Simulation summary

crystal; system; method; remark; distance from the Ni centre to the nearest ligand N atom [Å]; longest Ni–N distance from the central atom to a ligand [Å]; nitrogen–nickel–nitrogen angle [degrees]
gaseous Ni(NH2)2⁺; doublet, cation of: diamidonickel; ωB97X-D3(BJ); a ground state's spin is unsure; 1.772; 1.867; 180
gaseous Ni(NMe2)2⁺; doublet, cation of: bis(dimethylamido)nickel; ωB97X-D3(BJ); a ground state's spin is unsure; 1.807; 1.865; 180